First-principles data

When SiCl3 on the (110) surface of molybdenum is calculated with optB88-vdW//rev-vdW-DF2 (remark: the same calculation in rev-vdW-DF2 missed its lab check; some starts fell apart, so it may be short-lived), the formation energy E_f with respect to gaseous HCl, SiH4 and H2 is -4.52 eV.

We ran r2SCAN with semicore states on the 96 O atoms in low-density amorphous InGaZnO4 (5.53 g/cm³) (pristine structure from quench run 7) (remark: such values missed their lab check; a learned potential made the glass) and found that its absolute oxygen-17 quadrupolar coupling C_Q averaged over all oxygen atoms is 3.81 MHz, its mean absolute ¹⁷O quadrupolar coupling constant C_Q over the 53 sites coordinated by 3 metal atoms is 4.81 MHz and its mean absolute ¹⁷O quadrupolar coupling constant C_Q over the 42 sites coordinated by 4 metal atoms is 2.53 MHz.

When a vacancy of O next to a vacancy of Si in Si2N2O (Cmc21) (charge -3, spin 1/2, about C1 symmetry, nucleus: O with 2 Si at 1.63 Å, 4.28 Å from the atom with the most spin) is calculated with DD-PBE0 on HSE06 geometries, the isotropic ¹⁷O hyperfine constant A_iso is -3.80 MHz, the uniaxial hyperfine constant b of the oxygen-17 nucleus (A∥ = a + 2b) is -0.71 MHz, the ¹⁷O C_Q is -5.55 MHz and the N↑ − N↓ in the atom's Voronoi cell is 0.005 electrons.

When the Ir_{i} defect in monoclinic HfO2 (total magnetic moment 1 μB for q = 0 and 0 μB for q = -1, metastable configuration at q = -1) is calculated with DD-r2SCAN (remark: one charge is never the lowest (negative U); such barriers missed their lab check, and real ones can be far lower), the Marcus-theory energy barrier to electron capture, initial charge 0 is 0.07 eV.

We ran binary-encounter-Bethe (BEB) theory on Hartree-Fock orbitals with an ωB97M-V threshold on gaseous SiH2Br2 (name: dibromosilane) (remark: not checked against measurements) and found that its Maxwellian electron-impact ionization rate coefficient at T_e = 2 eV is 2.6e-16 m³/s, its Maxwellian electron-impact ionization rate coefficient at T_e = 3 eV is 2.4e-15 m³/s, its Maxwellian electron-impact ionization rate coefficient at T_e = 5 eV is 1.7e-14 m³/s and its Maxwellian electron-impact ionization rate coefficient at T_e = 10 eV is 8.6e-14 m³/s.

When gaseous Nb(NMe2)4 (name: tetrakis(dimethylamido)niobium) is calculated with ωB97M-V//ωB97X-D3(BJ), the E(cation, optimized) − E(cation, neutral geometry) is -0.83 eV.

When oxygen vacancy in amorphous In–Ga–O (In:Ga = 1:2) (180-atom model no. 4, E_F = E_CBM, chemical potential from ½O2) is calculated with DD-PBE0 (remark: a learned potential made the glass; not checked against measurements), the minimum formation energy among the sites for charge 0 is 2.77 eV.

When the gas-phase dissociative ionization e⁻ + Ru(allyl)Cl(CO) → Ru(allyl)(CO)⁺ + Cl + 2 e⁻ is calculated with ωB97M-V//ωB97X-D3(BJ) (remark: not checked against measurements), the 0 K thermochemical limit for the reaction is 10.86 eV.

We ran scalar-relativistic r2SCAN on an isolated pair of neutral Sc and Mn atoms (lowest electronic state found) and found that its HOMO energy at 1.1 Å is -3.14 eV, its HOMO energy at 1.2 Å is -2.48 eV, its HOMO energy at 1.3 Å is -3.00 eV, its HOMO energy at 1.4 Å is -3.14 eV, its HOMO energy at 1.5 Å is -3.29 eV and its HOMO energy at 1.6 Å is -2.96 eV.

We ran r2SCAN+rVV10 on the band of the Mo-Cl stretch of Cl bonded to Mo (mixed with the skeletal bend at Mo bonded to three Cl and two O; one mode per cell) at the reacting site after the step O-MoCl4* + H2O → O-MoCl3(OH)* + HCl (earlier: MoCl5 binds at O-H and loses Cl as HCl) on α-cristobalite SiO2(101) with 4.9 single silanols per nm² (1.6 nm² cell) (remark: the product may have lower forms) and found that its mean bond length ⟨r⟩ of the stretching bonds is 2.264 Å and its interatomic force constant along the bond axis, from the Cartesian Hessian is 14.2 eV/Å².

We ran HSE06 on r2SCAN geometries on Ag diffusing interstitially in CNTi2 (I41/amd, #141) (alloy with an ordered atomic arrangement) (remark: not checked against measurements; a hybrid on so coarse a k-mesh is unreliable in a metal) and found that its diffusion barrier along [100] is 1.39 eV.

We ran RPBE + harmonic transition-state theory on rescaled rev-vdW-DF2 geometries and vibrations on inward diffusion of O at the Al-terminated γ-TiAl(110) surface (indices of the four-atom cell, the most weakly bound atom of an adsorbed layer of 4.4 O atoms/nm² (3 per cell), with the others left on the surface, from its most stable site on the surface to that up to 2.15 Å deep) (remark: not checked against measurements; the shallow and deep sites lie at nearly one depth) and found that its log₁₀ rate constant (s⁻¹) at 200 °C is -3.7, its log₁₀ rate constant (s⁻¹) at 300 °C is -0.8 and its log₁₀ rate constant (s⁻¹) at 400 °C is 1.2.

We ran HSE06 on the Na_{Hf} defect in hafnium zirconium oxide (HfZrO4) (P21, #4) (alloy with an ordered atomic arrangement) (remark: the host's gap may be too narrow) and found that its transition level ε(−1/0) measured from the VBM is 1.09 eV, its transition level ε(−1/0) measured down from the CBM is 4.66 eV, its transition level ε(−3/−1) measured from the VBM is 1.54 eV and its transition level ε(−3/−1) measured down from the CBM is 4.21 eV.

We ran harmonic transition-state theory on optB88-vdW//rev-vdW-DF2 on scission of surface-bound CCCCC into surface-bound CCC and C2 on the Al termination of θ-CuAl2(001) (remark: the same calculation in rev-vdW-DF2 missed its lab check on barriers; the surface itself rearranges) and found that its log10 of the forward rate coefficient in s⁻¹ at 200 °C is -1.9, its log10 of the forward rate coefficient in s⁻¹ at 300 °C is 0.6, its log10 of the forward rate coefficient in s⁻¹ at 400 °C is 2.4 and its log10 of the reverse rate coefficient in s⁻¹ per surface site at 300 °C, for unit coverages of the reacting species is 3.7.

When an O atom (bonded to C, and to Si of the surface) of intact adsorbed EtCOOH on clean NiSi(010) (Pnma setting, b the shortest axis) (adsorption density 0.89 nm⁻²) is calculated with r2SCAN+rVV10 (remark: the thin slab distorts; the surface is metastable, as it has a lower form; at best metastable, as a reacted form is lower; a bond of the surface opens), the d(O–C) is 1.39 Å, the adsorbate–substrate bond distance d(O–Si) is 1.69 Å and the z coordinate relative to the highest non-hydrogen atom of the slab without adsorbate is 1.5 Å.

We ran RPBE//rev-vdW-DF2 on the reaction IrCp(CO)2* + O* → Ir(CO)2* + cyclo[CH(O)CHCHCHCH]* on Ir(111) (remark: this method puts whole depositions too far uphill) and found that its reaction energy E_rxn, non-interacting separate adsorbates is -0.07 eV.

When the Zn_{i} defect in diamond cubic Si (Fd-3m, #227) (total spin moment of 1 μB in the +1 charge state and 0 μB in the 0 charge state) is calculated with HISS (remark: such values missed their lab check), the full width at half maximum of the emission band at 0 K for electron capture at charge +1 is 0.04 eV and the photoluminescence linewidth at 0 K for recombination of a valence-band hole with the defect in charge state 0 is 0.05 eV.

When the acid ionization [MnO2(OH)2](aq) ⇌ H⁺(aq) + [MnO3(OH)]⁻(aq) is calculated with ωB97M-V/SMD//B3LYP-D4 with 12 explicit outer waters (remark: this method missed its lab check; the method's mean absolute error on like measurements is 1.6 log units; a relaxation didn't converge), the pK_a at 25 °C is 1.4 and the ΔG°_rxn(25 °C) is 7.9 kJ/mol.

We ran HSE06 on r2SCAN geometries on SnO2 (P42/mnm) with Sb on 3.12% of the Sn sites (8.6×10²⁰ cm⁻³) (periodic array of neutral dopants, at the undoped r2SCAN lattice, no spin-orbit coupling) (remark: not checked against measurements) and found that its number of conduction electrons per impurity atom is 1 and its computed host E_g without dopants is 2.827 eV.

When the gas-phase reaction SiCl3(StBu) → SiCl3(SH) + Me2C=CH2 is calculated with ωB97M-V//PBE0-D3(BJ) (remark: not checked against measurements), the ΔH‡ (298 K), one step is 178.4 kJ/mol, the Gibbs free energy of activation at 298 K and 1 bar (one step) is 172 kJ/mol, the Gibbs free energy of activation at 500 K and 1 bar (one step) is 169 kJ/mol and the Gibbs free energy of activation at 700 K and 1 bar (one step) is 167 kJ/mol.

We ran PBEsol on rescaled r2SCAN geometries on (110) cleavage of Ru (Fm-3m, #225) (bulk interplanar distance at the cut d = 1.34 Å) (remark: not checked against measurements) and found that its relaxed W_sep (1×1 cell, total for the two surfaces) is 6.54 J/m^2, its ideal work of separation W_sep to create two unrelaxed surfaces is 7.04 J/m^2 and its peak cohesive stress in unrelaxed cleavage, approximated by the stress at r2SCAN's peak-stress opening is 41.3 GPa.

We ran LAK on r2SCAN geometries on a Ga atom (neighbours O at 1.87, 1.88, 1.97 and 2.00 Å; nearest metal Ga at 2.94 Å; 4.05 Å from the defect) with the most spin in its sphere at an O vacancy holding one H (charge 0; as H on metal; the missing O was bonded to 1 In, 2 Ga and 1 Zn; nearest metals Ga at 1.8 Å, Zn at 2.1 Å, In at 2.3 Å, Ga at 2.5 Å and Ga at 3.5 Å) in amorphous multicomponent oxide with In, Ga and Zn cations in a mole ratio of 1:4:1 (remark: a learned potential made the glass; it may ionize in a larger cell; this form is never the stable one in HSE06) and found that its integrated s spin density within the atom's PAW sphere is 0.129 electrons, its p spin population ρ_p inside the atom's PAW sphere is 0.088 electrons and its local d spin magnetization in the PAW sphere is 0.004 electrons.

We ran HSE06 (relaxed in HSE06) on an O2_i molecule in a-In-Ga-Zn-O at an In:Ga:Zn atomic ratio of 3:1:2 (Fermi level at the bottom of the conduction band, with O2 gas as the reference state) (remark: a learned potential made the glass; not checked against measurements, and a related check on crystals missed; without dispersion) and found that its SD of E_f over sites next to voids (q = 0) is 0.66 eV, its SD of E_f over sites next to voids (q = -1) is 0.31 eV and its SD of E_f over sites next to voids (q = -2) is 0.39 eV.

We ran HSE06 on a threefold-coordinated In atom (two P neighbors, one O neighbor, one dangling bond) near the Al2O3/In-terminated InP(001) interface (distance into InP from interface 1: 0.4 Å (upper cation-terminated (001) face of InP, Al2O3 overlayer)) (remark: one site in one model; includes a wider rearrangement of the stack; this method failed its lab check on Si and SiC) and found that its Fermi level position above the InP VBM where the stable charge state changes between +1 and 0 is 1.32 eV, its CTL (+1/0) depth below the InP CBM is 0.01 eV, its thermodynamic charge-state transition energy (+1/0) measured from the valence band top of amorphous Al2O3 is 3.03 eV and its (+1/0) charge transition level below the CBM of amorphous Al2O3 is 2.40 eV.